DFT results

Task: estimate the AM05 result for the (110) surface of WNi (P4/mmm) (9.3 Å film) (remark: doubtful: it includes the strain energy of another functional's geometry).
Answer: surface formation energy 3.31 J/m^2

Q: What does GFN1-xTB (tight binding) give for Al_{Si} (next to 2 C) in CGe₃Si₄ (Amm2, no. 38) (1 of 16 replaced)?
A: The density of electronic states g(E) within roughly 0.4 eV on either side of the Fermi level is 0.223 states/eV per atom.

Task: estimate the r2SCAN meta-GGA result for C₂SiTi (R3m, no. 160).
Answer: E_form -0.23 eV atom⁻¹

Q: What does DFT (PBEsol) give for the (0001) surface of Mn3Pt (P63/mmc) (4.0 Å film) (remark: doubtful: it includes the strain energy of another functional's geometry)?
A: The surface formation energy is 2.84 J/m^2.